Relaxed structures from a DFT study of a Ga vacancy near the interface of pseudomorphic Al0.5Ga0.5N on GaN(0001)

They can include metastable forms and reference structures, such as a clean host or a free molecule. Learned potentials proposed many of the starting structures, and made any amorphous part.

A periodic cell (Al40Ga119N160, charge +2, net moment 1 μB), relaxed in r2SCAN:
319
Lattice="12.7344 0 0 0 11.0283 0 0 0 25.6158" pbc="T T T"
N 0.003 1.837 0.73
N 3.182 1.835 0.684
N 6.367 1.837 0.733
N 9.548 1.834 0.687
N 1.591 4.593 0.684
N 4.776 4.595 0.731
N 7.956 4.592 0.687
N 11.144 4.594 0.731
N -0.001 7.349 0.684
N 6.364 7.349 0.685
N 3.185 7.351 0.732
N 9.552 7.351 0.731
N 1.595 10.107 0.73
N 4.772 10.105 0.686
N 7.959 10.107 0.732
N 11.142 10.105 0.685
Ga 4.769 0.914 1.345
Ga 11.137 0.914 1.342
Ga 3.178 3.671 1.343
Ga 9.544 3.672 1.343
Ga 1.586 6.428 1.344
Ga 7.952 6.428 1.344
Ga 6.36 9.185 1.346
Ga 12.729 9.185 1.343
Ga 1.597 0.92 1.355
Ga 7.962 0.92 1.356
Ga 0.005 3.678 1.354
Ga 6.371 3.678 1.357
Ga 4.78 6.435 1.358
Ga 11.147 6.435 1.355
Ga 3.188 9.191 1.358
Ga 9.555 9.191 1.355
N 1.589 0.924 3.311
N 4.767 0.921 3.307
N 7.952 0.923 3.312
N 11.134 0.922 3.301
N 3.176 3.679 3.304
N 6.361 3.681 3.313
N 9.54 3.68 3.303
N 12.73 3.681 3.308
N 1.584 6.436 3.304
N 4.77 6.438 3.313
N 7.948 6.436 3.305
N 11.137 6.439 3.309
N 3.18 9.195 3.314
N 6.357 9.192 3.306
N 9.544 9.195 3.31
N 12.727 9.193 3.303
Ga 3.178 1.844 3.94
Ga 6.359 1.843 3.938
Ga 9.544 1.843 3.936
Ga 12.726 1.842 3.931
Ga 1.586 4.599 3.939
Ga 4.768 4.6 3.938
Ga 7.951 4.6 3.942
Ga 11.134 4.598 3.932
Ga 3.176 7.355 3.937
Ga 6.36 7.356 3.943
Ga 9.541 7.355 3.935
Ga 12.727 7.356 3.936
Ga 1.584 10.113 3.935
Ga 4.77 10.114 3.943
Ga 7.949 10.113 3.936
Ga 11.135 10.114 3.935
N 9.537 1.848 5.896
N 12.722 1.847 5.893
N 3.174 1.851 5.904
N 6.353 1.851 5.904
N 1.582 4.604 5.9
N 4.763 4.609 5.902
N 7.943 4.606 5.905
N 11.129 4.603 5.893
N 3.171 7.362 5.903
N 6.351 7.361 5.907
N 9.533 7.359 5.898
N 12.721 7.359 5.897
N 1.58 10.118 5.901
N 4.763 10.118 5.91
N 7.942 10.118 5.902
N 11.128 10.118 5.895
Ga 1.578 0.933 6.517
Ga 4.764 0.931 6.525
Ga 7.946 0.93 6.523
Ga 11.129 0.929 6.517
Ga 3.174 3.69 6.53
Ga 6.35 3.69 6.533
Ga 9.538 3.686 6.522
Ga 12.72 3.686 6.519
Ga 1.577 6.442 6.524
Ga 4.76 6.444 6.532
Ga 7.942 6.443 6.531
Ga 11.126 6.44 6.52
Ga 3.169 9.198 6.524
Ga 6.355 9.197 6.531
Ga 9.536 9.198 6.52
Ga 12.718 9.198 6.516
N 1.576 0.94 8.487
N 4.761 0.933 8.497
N 7.939 0.935 8.49
N 11.124 0.933 8.479
N 3.175 3.698 8.498
N 6.34 3.7 8.506
N 9.531 3.691 8.485
N 12.716 3.692 8.482
N 1.573 6.447 8.489
N 11.119 6.445 8.483
N 4.748 6.454 8.509
N 7.929 6.45 8.501
N 3.163 9.204 8.507
N 6.347 9.198 8.508
N 9.529 9.202 8.486
N 12.713 9.203 8.48
Ga 3.168 1.861 9.107
Ga 6.353 1.86 9.113
Ga 9.537 1.854 9.105
Ga 12.71 1.856 9.103
Ga 1.572 4.608 9.114
Ga 4.753 4.624 9.141
Ga 7.944 4.609 9.114
Ga 11.124 4.608 9.11
Ga 3.15 7.361 9.116
Ga 6.339 7.36 9.134
Ga 9.53 7.364 9.111
Ga 12.711 7.361 9.107
Ga 1.559 10.131 9.081
Ga 4.761 10.127 9.098
Ga 7.944 10.126 9.109
Ga 11.121 10.125 9.099
N 3.172 1.865 11.074
N 6.347 1.87 11.085
N 9.536 1.855 11.068
N 12.709 1.852 11.068
N 1.576 4.608 11.064
N 7.942 4.612 11.079
N 11.121 4.607 11.076
N 4.745 4.66 11.142
N 3.13 7.39 11.123
N 6.316 7.361 11.128
N 9.516 7.364 11.077
N 12.706 7.367 11.056
N 1.549 10.14 11.075
N 4.756 10.131 11.108
N 7.934 10.128 11.079
N 11.119 10.125 11.062
Ga 3.137 9.23 11.587
Ga 7.947 0.944 11.69
Ga 11.122 0.93 11.698
Ga 1.57 0.959 11.676
Ga 4.759 0.96 11.696
Ga 3.153 3.703 11.713
Ga 6.349 3.713 11.704
Ga 9.535 3.689 11.707
Ga 12.718 3.693 11.694
Ga 7.936 6.441 11.708
Ga 11.12 6.446 11.694
Ga 6.362 9.204 11.702
Ga 9.533 9.202 11.686
Ga 12.692 9.188 11.681
Ga 1.537 6.435 11.775
Ga 4.697 6.5 11.761
N 1.623 0.947 13.637
N 1.422 6.331 13.65
N 9.573 9.211 13.647
N 4.751 0.938 13.671
N 11.097 0.891 13.671
N 7.983 0.959 13.651
N 0.009 3.659 13.653
N 3.143 3.663 13.689
N 6.373 3.745 13.668
N 9.505 3.666 13.68
N 7.896 6.422 13.682
N 11.13 6.459 13.652
N 6.345 9.185 13.681
N 12.693 9.167 13.657
N 4.676 6.564 13.891
Al 1.561 4.607 14.224
Al 0.006 7.322 14.219
Al 11.129 10.109 14.249
Ga 1.507 10.15 14.232
Al 3.175 1.847 14.258
Al 9.553 1.85 14.255
Ga 12.705 1.834 14.262
Ga 6.39 1.884 14.274
Ga 4.737 4.554 14.334
Al 7.96 4.607 14.269
Ga 11.141 4.601 14.256
Al 6.435 7.403 14.316
Ga 9.543 7.358 14.266
Ga 7.997 10.142 14.273
Al 4.933 10.225 14.284
N 3.72 7.41 14.514
N 3.615 7.38 15.815
N 3.162 1.805 16.148
N 1.571 4.532 16.142
N 12.698 7.33 16.135
N 4.78 10.1 16.123
N 11.127 10.076 16.144
N 0.041 1.819 16.22
N 6.418 1.841 16.227
N 9.533 1.809 16.151
N 7.944 4.567 16.164
N 11.188 4.601 16.224
N 6.426 7.333 16.181
N 9.6 7.369 16.225
N 1.652 10.089 16.164
N 8.011 10.125 16.226
N 4.834 4.551 16.261
Al 3.23 9.219 16.706
Al 1.612 0.908 16.785
Ga 4.785 0.934 16.813
Al 7.987 0.914 16.806
Ga 11.139 0.896 16.805
Ga 3.186 3.642 16.826
Al 6.415 3.643 16.822
Al 12.726 3.628 16.793
Ga 9.561 3.655 16.808
Ga 1.371 6.277 16.819
Al 4.949 6.343 16.795
Ga 8.018 6.407 16.831
Al 11.131 6.418 16.794
Ga 6.41 9.182 16.826
Al 9.575 9.185 16.803
Ga 12.729 9.173 16.794
N 3.242 9.16 18.59
N 1.646 0.908 18.669
N 8.009 0.927 18.692
N 0.051 3.676 18.679
N 6.422 3.678 18.702
N 1.584 6.399 18.71
N 4.83 6.438 18.654
N 11.196 6.439 18.68
N 9.602 9.198 18.689
N 12.721 9.159 18.738
N 4.756 0.879 18.752
N 11.124 0.886 18.756
N 3.166 3.635 18.764
N 9.536 3.644 18.76
N 7.95 6.398 18.772
N 6.354 9.161 18.758
Ga 0.022 1.818 19.337
Al 3.191 1.809 19.339
Al 9.561 1.823 19.342
Al 1.602 4.556 19.34
Ga 4.801 4.574 19.343
Ga 11.164 4.583 19.341
Al -0.001 7.346 19.333
Ga 3.22 7.337 19.316
Al 6.387 7.338 19.338
Ga 1.622 10.085 19.316
Al 4.784 10.083 19.317
Ga 7.989 10.107 19.349
Al 11.151 10.097 19.337
Ga 6.393 1.822 19.352
Al 7.976 4.575 19.351
Ga 9.579 7.348 19.351
N 3.157 1.803 21.219
N 9.526 1.805 21.226
N 1.566 4.567 21.215
N 7.935 4.561 21.231
N 6.34 7.318 21.217
N 12.715 7.318 21.21
N 4.741 10.069 21.201
N 11.121 10.075 21.22
N 0.045 1.842 21.286
N 6.405 1.841 21.297
N 4.816 4.603 21.288
N 11.186 4.601 21.291
N 3.225 7.356 21.261
N 9.596 7.359 21.297
N 1.642 10.108 21.267
N 8 10.115 21.296
Al 1.608 0.905 21.867
Ga 4.773 0.896 21.87
Al 7.974 0.91 21.878
Ga 11.144 0.902 21.873
Al 0.014 3.666 21.871
Ga 3.184 3.657 21.872
Al 6.382 3.666 21.876
Ga 9.553 3.658 21.878
Ga 1.594 6.417 21.871
Al 4.791 6.424 21.87
Ga 7.961 6.416 21.876
Al 11.159 6.423 21.873
Ga 0.005 9.174 21.867
Al 3.198 9.177 21.867
Ga 6.365 9.173 21.869
Al 9.568 9.182 21.876
N 1.633 0.928 23.755
N 4.745 0.888 23.821
N 8 0.933 23.765
N 11.115 0.892 23.824
N 3.154 3.648 23.821
N 9.523 3.65 23.827
N 0.043 3.688 23.759
N 6.406 3.689 23.763
N 1.565 6.407 23.818
N 4.814 6.447 23.757
N 7.929 6.407 23.825
N 11.187 6.447 23.76
N 3.225 9.2 23.754
N 6.335 9.164 23.82
N 9.592 9.204 23.763
N 12.708 9.163 23.817
Ga 0.012 1.833 24.398
Al 3.185 1.827 24.404
Ga 6.376 1.833 24.401
Al 9.553 1.829 24.408
Al 1.594 4.586 24.405
Ga 4.785 4.591 24.4
Al 7.96 4.587 24.407
Ga 11.154 4.591 24.4
Al 0.003 7.344 24.406
Ga 3.194 7.348 24.402
Al 6.367 7.344 24.406
Ga 9.562 7.349 24.4
Ga 1.603 10.103 24.399
Al 4.776 10.099 24.407
Ga 7.968 10.105 24.4
Al 11.145 10.101 24.406

A periodic cell (Al40Ga119N160, charge +2, net moment 1 μB), relaxed in r2SCAN:
319
Lattice="12.7344 0 0 0 11.0283 0 0 0 25.6158" pbc="T T T"
N 3.179 1.833 0.687
N 6.365 1.836 0.734
N 9.545 1.834 0.688
N 12.733 1.835 0.732
N 1.587 4.59 0.686
N 4.774 4.593 0.733
N 7.953 4.591 0.687
N 11.14 4.592 0.731
N 3.182 7.35 0.733
N 6.361 7.348 0.687
N 9.548 7.35 0.732
N 12.729 7.347 0.686
N 1.591 10.107 0.732
N 4.77 10.105 0.688
N 7.957 10.107 0.734
N 11.137 10.105 0.686
Ga 4.766 0.913 1.342
Ga 11.133 0.913 1.341
Ga 3.175 3.669 1.34
Ga 9.541 3.67 1.341
Ga 1.582 6.426 1.34
Ga 7.95 6.426 1.341
Ga 6.359 9.184 1.341
Ga 12.725 9.184 1.338
Ga 1.594 0.919 1.353
Ga 7.961 0.919 1.354
Ga 0.001 3.675 1.351
Ga 6.369 3.676 1.354
Ga 4.777 6.433 1.354
Ga 11.143 6.432 1.35
Ga 3.185 9.19 1.353
Ga 9.553 9.19 1.353
N 1.59 0.917 3.308
N 4.769 0.915 3.303
N 7.956 0.917 3.31
N 11.136 0.914 3.3
N 3.178 3.669 3.3
N 6.364 3.673 3.309
N 9.542 3.672 3.301
N 12.729 3.671 3.305
N 1.584 6.427 3.3
N 4.772 6.429 3.31
N 7.951 6.427 3.3
N 11.137 6.429 3.304
N 3.181 9.187 3.309
N 6.362 9.186 3.301
N 9.548 9.187 3.308
N 12.728 9.187 3.297
Ga 3.179 1.834 3.934
Ga 6.362 1.835 3.931
Ga 9.548 1.836 3.932
Ga 12.728 1.833 3.928
Ga 1.587 4.587 3.926
Ga 4.769 4.588 3.928
Ga 7.954 4.592 3.934
Ga 11.136 4.591 3.927
Ga 3.177 7.347 3.926
Ga 6.364 7.349 3.93
Ga 9.544 7.347 3.927
Ga 12.726 7.35 3.924
Ga 1.585 10.105 3.926
Ga 4.773 10.106 3.93
Ga 7.955 10.106 3.928
Ga 11.139 10.106 3.931
N 3.178 1.831 5.9
N 6.361 1.835 5.897
N 9.547 1.836 5.893
N 12.729 1.831 5.892
N 1.585 4.58 5.885
N 4.769 4.587 5.893
N 7.951 4.591 5.898
N 11.136 4.59 5.889
N 3.175 7.345 5.893
N 6.362 7.35 5.894
N 9.541 7.347 5.89
N 12.72 7.35 5.883
N 1.585 10.105 5.89
N 4.773 10.106 5.894
N 7.956 10.107 5.893
N 11.139 10.105 5.892
Ga 1.584 0.913 6.516
Ga 4.771 0.915 6.516
Ga 7.956 0.918 6.513
Ga 11.137 0.914 6.513
Ga 3.176 3.671 6.515
Ga 6.36 3.672 6.52
Ga 9.546 3.674 6.516
Ga 12.724 3.668 6.513
Ga 1.57 6.419 6.488
Ga 4.772 6.426 6.502
Ga 7.953 6.429 6.516
Ga 11.132 6.427 6.513
Ga 3.178 9.189 6.5
Ga 6.366 9.188 6.51
Ga 9.548 9.184 6.511
Ga 12.729 9.184 6.511
N 1.554 6.409 8.439
N 1.586 0.909 8.492
N 4.772 0.91 8.489
N 7.955 0.924 8.48
N 11.136 0.914 8.477
N 3.178 3.67 8.488
N 6.355 3.673 8.497
N 9.541 3.677 8.48
N 12.721 3.665 8.478
N 4.771 6.426 8.476
N 7.947 6.431 8.486
N 11.127 6.427 8.477
N 3.18 9.187 8.474
N 6.37 9.191 8.482
N 9.551 9.184 8.476
N 12.733 9.183 8.481
Ga 3.138 7.324 9.014
Ga 3.179 1.83 9.099
Ga 6.363 1.831 9.104
Ga 9.552 1.841 9.098
Ga 12.723 1.832 9.103
Ga 1.575 4.586 9.098
Ga 4.763 4.592 9.097
Ga 7.955 4.594 9.103
Ga 11.134 4.591 9.105
Ga 9.542 7.348 9.104
Ga 12.72 7.339 9.097
Ga 6.361 7.356 9.088
Ga 1.586 10.097 9.091
Ga 4.778 10.1 9.086
Ga 7.969 10.114 9.088
Ga 11.141 10.107 9.094
N 3.094 7.298 10.948
N 3.185 1.824 11.073
N 6.354 1.834 11.081
N 12.732 1.821 11.073
N 9.559 1.85 11.063
N 1.58 4.575 11.055
N 4.753 4.615 11.116
N 7.947 4.598 11.074
N 11.134 4.591 11.072
N 9.527 7.349 11.073
N 12.714 7.344 11.053
N 6.345 7.369 11.084
N 1.607 10.077 11.105
N 4.783 10.085 11.085
N 7.986 10.13 11.051
N 11.152 10.111 11.06
Ga 3.185 9.088 11.549
Ga 4.688 6.482 11.553
Ga 1.588 0.904 11.667
Ga 4.768 0.903 11.693
Ga 7.975 0.936 11.68
Ga 11.137 0.915 11.699
Ga 3.152 3.664 11.682
Ga 6.36 3.68 11.673
Ga 9.547 3.682 11.704
Ga 12.726 3.669 11.692
Ga 7.94 6.432 11.698
Ga 11.13 6.43 11.696
Ga 6.425 9.222 11.69
Ga 9.563 9.189 11.68
Ga 12.72 9.164 11.677
Ga 1.55 6.406 11.75
N 4.652 7.479 13.397
N 4.023 8.566 13.394
N 1.617 0.9 13.64
N 8.027 0.988 13.64
N 6.384 3.697 13.646
N 1.441 6.335 13.643
N 9.616 9.203 13.638
N 4.739 0.852 13.677
N 11.107 0.895 13.678
N 3.121 3.6 13.669
N 0.017 3.668 13.65
N 9.507 3.686 13.677
N 7.868 6.432 13.674
N 11.137 6.457 13.652
N 12.681 9.15 13.662
N 6.543 9.296 13.673
Al 3.167 1.765 14.271
Ga 6.403 1.801 14.273
Al 9.569 1.879 14.263
Ga 12.696 1.863 14.28
Al 1.566 4.615 14.259
Al 7.953 4.618 14.269
Ga 11.142 4.61 14.266
Al 0.012 7.307 14.257
Ga 9.549 7.357 14.273
Al 6.478 7.535 14.294
Al 4.988 10.11 14.295
Al 11.117 10.108 14.262
Ga 8.091 10.189 14.293
Ga 4.737 4.235 14.376
Ga 1.282 10.235 14.379
N 6.331 7.346 16.14
N 4.753 10.085 16.14
N 0.033 1.844 16.23
N 3.155 1.812 16.155
N 9.525 1.826 16.156
N 6.4 1.855 16.222
N 1.55 4.557 16.156
N 4.803 4.606 16.216
N 7.922 4.581 16.155
N 11.17 4.612 16.226
N 12.685 7.329 16.155
N 9.569 7.374 16.228
N 1.624 10.124 16.222
N 8.012 10.143 16.247
N 11.12 10.087 16.154
N 3.204 7.362 16.416
Al 1.597 0.943 16.829
Ga 4.773 0.92 16.821
Al 7.981 0.932 16.82
Ga 11.132 0.912 16.819
Ga 3.133 3.665 16.836
Al 6.401 3.671 16.823
Ga 9.55 3.676 16.813
Al 12.727 3.676 16.807
Ga 1.556 6.411 16.782
Al 4.802 6.432 16.798
Ga 7.959 6.427 16.816
Al 11.137 6.43 16.803
Ga 12.7 9.148 16.838
Al 3.199 9.21 16.802
Ga 6.385 9.198 16.835
Al 9.564 9.191 16.82
N 1.628 0.935 18.699
N 7.994 0.944 18.7
N 0.031 3.69 18.692
N 6.399 3.695 18.694
N 4.819 6.445 18.683
N 11.172 6.452 18.691
N 3.22 9.219 18.686
N 9.59 9.209 18.701
N 4.746 0.898 18.76
N 11.11 0.898 18.766
N 3.152 3.653 18.767
N 9.515 3.659 18.762
N 1.552 6.407 18.756
N 7.923 6.416 18.76
N 6.339 9.173 18.766
N 12.704 9.17 18.77
Al 9.547 1.839 19.349
Al 1.578 4.59 19.345
Al 7.955 4.593 19.347
Ga 11.148 4.599 19.347
Ga 3.185 7.35 19.33
Al 6.366 7.348 19.348
Al 12.725 7.34 19.345
Ga 0.002 1.843 19.353
Al 3.181 1.829 19.353
Ga 6.378 1.841 19.356
Ga 4.782 4.596 19.354
Ga 9.559 7.355 19.351
Ga 1.598 10.111 19.356
Al 4.774 10.106 19.35
Ga 7.976 10.118 19.354
Al 11.137 10.107 19.353
N 3.148 1.814 21.231
N 9.515 1.816 21.231
N 1.555 4.571 21.227
N 7.92 4.573 21.228
N 6.329 7.33 21.227
N 12.697 7.328 21.227
N 4.739 10.087 21.228
N 11.107 10.087 21.233
N 0.031 1.853 21.3
N 6.396 1.855 21.301
N 4.804 4.612 21.298
N 11.172 4.611 21.298
N 3.214 7.368 21.285
N 9.579 7.368 21.3
N 1.623 10.124 21.299
N 7.989 10.126 21.3
Al 1.595 0.919 21.88
Ga 4.765 0.911 21.883
Al 7.964 0.921 21.881
Ga 11.132 0.912 21.881
Al 0.002 3.677 21.878
Ga 3.171 3.669 21.88
Al 6.371 3.678 21.88
Ga 9.54 3.67 21.879
Ga 1.582 6.426 21.874
Al 4.777 6.436 21.876
Ga 7.948 6.426 21.88
Al 11.145 6.433 21.878
Al 3.188 9.188 21.877
Ga 6.358 9.183 21.88
Al 9.555 9.19 21.88
Ga 12.723 9.18 21.88
N 1.626 0.937 23.766
N 4.739 0.896 23.83
N 7.992 0.938 23.767
N 11.106 0.897 23.83
N 0.034 3.694 23.765
N 3.147 3.653 23.828
N 6.4 3.695 23.767
N 9.513 3.654 23.829
N 1.556 6.411 23.825
N 7.921 6.411 23.829
N 4.808 6.452 23.764
N 11.176 6.451 23.765
N 3.218 9.207 23.764
N 6.33 9.168 23.829
N 9.584 9.208 23.767
N 12.698 9.167 23.829
Ga 0.003 1.838 24.401
Al 3.178 1.833 24.409
Ga 6.37 1.839 24.403
Al 9.545 1.834 24.409
Al 1.586 4.591 24.407
Ga 4.778 4.596 24.401
Al 7.953 4.591 24.409
Ga 11.145 4.595 24.4
Al 6.361 7.347 24.408
Al 12.729 7.347 24.407
Ga 3.186 7.352 24.401
Ga 9.553 7.353 24.4
Ga 1.596 10.109 24.401
Al 4.77 10.104 24.409
Ga 7.962 10.11 24.402
Al 11.137 10.105 24.408

A periodic cell (Al40Ga119N160, charge +2, net moment 1 μB), relaxed in r2SCAN:
319
Lattice="12.7344 0 0 0 11.0283 0 0 0 25.6158" pbc="T T T"
N 0.002 1.839 0.728
N 3.183 1.837 0.684
N 6.369 1.838 0.73
N 9.55 1.836 0.685
N 1.591 4.593 0.682
N 4.778 4.595 0.728
N 7.958 4.592 0.685
N 11.144 4.595 0.729
N -0.001 7.35 0.682
N 6.367 7.349 0.684
N 3.186 7.352 0.727
N 9.553 7.351 0.73
N 1.595 10.109 0.727
N 4.775 10.107 0.684
N 7.961 10.109 0.73
N 11.142 10.107 0.684
Ga 1.599 0.921 1.345
Ga 4.772 0.915 1.335
Ga 7.966 0.921 1.347
Ga 11.139 0.915 1.335
Ga 0.008 3.679 1.347
Ga 3.18 3.673 1.335
Ga 6.374 3.679 1.349
Ga 9.547 3.672 1.337
Ga 1.589 6.429 1.334
Ga 4.783 6.435 1.346
Ga 7.956 6.428 1.336
Ga 11.151 6.435 1.348
Ga 3.191 9.192 1.346
Ga 6.364 9.185 1.336
Ga 9.559 9.192 1.347
Ga 12.731 9.185 1.334
N 1.588 0.923 3.3
N 4.769 0.92 3.295
N 7.956 0.923 3.302
N 11.134 0.92 3.295
N 3.177 3.679 3.295
N 6.364 3.68 3.304
N 9.543 3.677 3.297
N 12.731 3.681 3.301
N 1.586 6.435 3.293
N 4.773 6.435 3.301
N 7.954 6.432 3.296
N 11.14 6.437 3.303
N 3.182 9.193 3.301
N 6.362 9.19 3.296
N 9.549 9.192 3.301
N 12.728 9.19 3.293
Ga 3.176 1.843 3.93
Ga 6.36 1.841 3.931
Ga 9.543 1.841 3.937
Ga 12.724 1.841 3.928
Ga 1.585 4.6 3.935
Ga 4.768 4.598 3.934
Ga 7.952 4.597 3.939
Ga 11.133 4.597 3.932
Ga 3.176 7.352 3.929
Ga 6.361 7.352 3.934
Ga 9.543 7.353 3.932
Ga 12.729 7.354 3.936
Ga 1.583 10.111 3.926
Ga 4.77 10.112 3.933
Ga 7.953 10.112 3.929
Ga 11.136 10.112 3.933
N 3.174 1.846 5.883
N 6.36 1.844 5.887
N 9.54 1.842 5.892
N 12.721 1.845 5.882
N 1.584 4.604 5.889
N 4.77 4.601 5.891
N 7.95 4.597 5.894
N 11.132 4.6 5.887
N 6.361 7.349 5.887
N 3.178 7.354 5.884
N 9.543 7.355 5.888
N 12.73 7.355 5.89
N 1.583 10.114 5.88
N 4.771 10.112 5.888
N 7.957 10.116 5.884
N 11.136 10.114 5.886
Ga 1.581 0.925 6.51
Ga 4.768 0.927 6.512
Ga 7.949 0.923 6.528
Ga 11.134 0.923 6.521
Ga 3.178 3.684 6.52
Ga 6.36 3.679 6.532
Ga 9.545 3.68 6.527
Ga 12.727 3.683 6.521
Ga 1.59 6.44 6.53
Ga 4.768 6.439 6.53
Ga 7.955 6.435 6.528
Ga 11.137 6.437 6.524
Ga 3.175 9.191 6.513
Ga 6.371 9.188 6.509
Ga 9.547 9.193 6.524
Ga 12.728 9.194 6.518
N 1.568 0.931 8.461
N 4.758 0.929 8.465
N 7.938 0.925 8.491
N 11.125 0.925 8.474
N 3.173 3.688 8.471
N 6.352 3.678 8.495
N 9.54 3.682 8.481
N 12.722 3.69 8.475
N 1.591 6.446 8.488
N 4.76 6.444 8.491
N 7.951 6.433 8.482
N 11.135 6.44 8.479
N 3.169 9.197 8.467
N 6.378 9.182 8.455
N 9.545 9.194 8.479
N 12.723 9.197 8.469
Ga 4.785 10.104 9.047
Ga 3.157 1.849 9.088
Ga 6.34 1.838 9.121
Ga 9.536 1.845 9.111
Ga 12.711 1.852 9.102
Ga 1.582 4.604 9.111
Ga 4.757 4.606 9.123
Ga 7.949 4.598 9.118
Ga 11.129 4.604 9.116
Ga 3.175 7.372 9.134
Ga 6.36 7.352 9.117
Ga 9.541 7.355 9.115
Ga 12.726 7.362 9.109
Ga 1.574 10.125 9.093
Ga 7.953 10.108 9.111
Ga 11.136 10.116 9.11
N 3.145 1.844 11.037
N 1.575 10.138 11.046
N 4.821 10.09 10.972
N 6.315 1.821 11.113
N 9.526 1.844 11.069
N 12.694 1.863 11.054
N 1.589 4.608 11.062
N 4.751 4.607 11.08
N 7.942 4.591 11.076
N 11.124 4.607 11.074
N 6.363 7.349 11.069
N 3.177 7.408 11.125
N 9.542 7.354 11.072
N 12.733 7.366 11.06
N 7.961 10.107 11.074
N 11.145 10.117 11.066
Ga 4.702 0.86 11.625
Ga 3.21 9.282 11.639
Ga 1.541 0.948 11.687
Ga 7.941 0.915 11.681
Ga 11.122 0.925 11.7
Ga 3.168 3.672 11.701
Ga 6.341 3.682 11.691
Ga 9.539 3.681 11.712
Ga 12.722 3.697 11.697
Ga 7.951 6.433 11.711
Ga 11.143 6.447 11.7
Ga 1.596 6.452 11.709
Ga 0.007 9.198 11.697
Ga 6.374 9.178 11.692
Ga 9.559 9.191 11.696
Ga 4.757 6.453 11.755
N 4.224 0.451 13.517
N 3.366 9.988 13.487
N 8.001 0.909 13.65
N 1.467 1.02 13.638
N 1.384 6.298 13.618
N 4.935 6.369 13.649
N 11.081 0.894 13.669
N 3.157 3.604 13.674
N 0 3.713 13.652
N 6.393 3.682 13.656
N 9.515 3.654 13.685
N 7.964 6.41 13.679
N 11.178 6.472 13.654
N 6.411 9.129 13.677
N 0.019 9.191 13.673
N 9.616 9.207 13.653
Al 3.042 1.798 14.256
Al 9.577 1.839 14.267
Ga 12.647 1.883 14.289
Al 1.594 4.548 14.273
Ga 4.739 4.596 14.295
Al 7.979 4.618 14.266
Ga 11.139 4.623 14.278
Al 6.398 7.313 14.284
Ga 9.567 7.358 14.283
Al 12.731 7.382 14.282
Ga 8.013 10.079 14.294
Al 11.166 10.114 14.262
Ga 1.566 10.228 14.275
Ga 6.646 1.976 14.382
Al 4.944 9.972 14.396
N 3.149 1.798 16.143
N 6.402 1.836 16.244
N 9.512 1.81 16.159
N 0.014 1.858 16.244
N 1.563 4.553 16.159
N 4.808 4.586 16.243
N 7.926 4.562 16.159
N 11.171 4.613 16.236
N 6.365 7.321 16.175
N 12.706 7.336 16.164
N 9.592 7.365 16.239
N 1.638 10.135 16.219
N 4.792 10.059 16.219
N 8.01 10.113 16.245
N 11.127 10.087 16.156
N 3.226 7.362 16.401
Al 1.584 0.925 16.813
Ga 4.752 0.902 16.814
Al 7.99 0.892 16.836
Ga 11.135 0.906 16.822
Ga 3.177 3.658 16.814
Al 6.372 3.69 16.829
Ga 9.549 3.666 16.815
Al 12.733 3.677 16.813
Ga 1.583 6.411 16.782
Al 4.809 6.413 16.789
Ga 7.974 6.417 16.823
Al 11.155 6.433 16.811
Ga 0.008 9.183 16.811
Al 3.191 9.206 16.81
Al 9.582 9.182 16.814
Ga 6.409 9.148 16.864
N 1.629 0.936 18.697
N 7.999 0.93 18.71
N 0.037 3.692 18.7
N 6.41 3.685 18.706
N 4.827 6.44 18.695
N 11.185 6.449 18.699
N 3.223 9.213 18.701
N 9.598 9.204 18.703
N 4.749 0.895 18.76
N 11.112 0.893 18.773
N 3.156 3.645 18.766
N 9.524 3.649 18.768
N 1.563 6.404 18.757
N 7.94 6.403 18.774
N 6.354 9.159 18.797
N 12.713 9.17 18.764
Ga 0.009 1.84 19.344
Al 3.181 1.828 19.344
Al 9.553 1.831 19.349
Al 1.591 4.586 19.336
Ga 4.784 4.591 19.344
Al 7.964 4.584 19.348
Ga 11.155 4.596 19.344
Al 0.004 7.344 19.335
Ga 3.199 7.345 19.325
Ga 9.57 7.349 19.348
Ga 1.603 10.111 19.347
Al 4.782 10.099 19.344
Al 11.148 10.1 19.345
Ga 6.379 1.834 19.352
Al 6.374 7.333 19.352
Ga 7.985 10.104 19.362
N 3.153 1.811 21.23
N 9.52 1.813 21.236
N 1.561 4.569 21.227
N 7.928 4.568 21.235
N 6.338 7.323 21.238
N 12.705 7.327 21.226
N 4.746 10.085 21.231
N 11.114 10.083 21.233
N 6.402 1.849 21.304
N 0.035 1.852 21.301
N 4.81 4.606 21.3
N 11.177 4.609 21.301
N 3.221 7.365 21.29
N 9.588 7.365 21.304
N 1.628 10.123 21.301
N 7.998 10.122 21.312
Al 1.6 0.917 21.871
Ga 4.769 0.908 21.873
Al 7.969 0.917 21.877
Ga 11.139 0.909 21.871
Al 0.009 3.675 21.869
Ga 3.177 3.666 21.868
Al 6.375 3.674 21.872
Ga 9.547 3.667 21.873
Ga 1.59 6.424 21.863
Al 4.782 6.43 21.869
Ga 7.957 6.421 21.873
Al 11.154 6.431 21.869
Al 3.193 9.186 21.866
Ga 6.363 9.178 21.871
Al 9.563 9.187 21.876
Ga 12.731 9.179 21.869
N 1.629 0.937 23.765
N 4.743 0.896 23.83
N 7.997 0.937 23.769
N 11.111 0.896 23.829
N 0.038 3.694 23.764
N 3.151 3.653 23.827
N 6.405 3.693 23.766
N 9.519 3.654 23.831
N 1.56 6.41 23.824
N 7.928 6.41 23.831
N 4.813 6.45 23.764
N 11.182 6.451 23.765
N 3.222 9.207 23.762
N 6.335 9.167 23.829
N 9.59 9.207 23.769
N 12.703 9.167 23.828
Ga 0.006 1.839 24.389
Al 3.182 1.834 24.398
Ga 6.373 1.838 24.392
Al 9.55 1.834 24.4
Al 1.591 4.591 24.396
Ga 4.781 4.595 24.389
Al 7.958 4.59 24.4
Ga 11.15 4.595 24.389
Al 0.001 7.347 24.396
Al 6.366 7.347 24.398
Ga 3.19 7.351 24.387
Ga 9.559 7.351 24.391
Ga 1.599 10.108 24.387
Al 4.774 10.104 24.398
Ga 7.966 10.108 24.391
Al 11.143 10.105 24.399
